Calculated properties

When a neutral Mg vacancy in Mg4GeSiO8 [I-4] (28-atom cell) is calculated with vdW-DF-C09, the calculated largest energy gap near the Fermi level is 3.703 eV and the calculated highest occupied to lowest unoccupied eigenvalue gap is 0.000 eV.
When ZrGe2Si3N8 [Pm, No. 6] is calculated with PW91 (remark: doubtful: it includes the strain energy of another functional's geometry), the formation energy is -0.74 eV/atom.